Computed values

compound, symmetry, case, functional, remark, result
Si3Ge2Sn(100) surface, I-4m2, 8.0 Å layer with hydrogen surface passivation, WC, doubtful: it includes the strain energy of another functional's geometry, surface formation energy with respect to the bulk and H2 molecules 0.160 J m-2
Zr3TaSe8, R-3m, "2D form, 1-layer", rVV10, -, workfunction 5.13 eV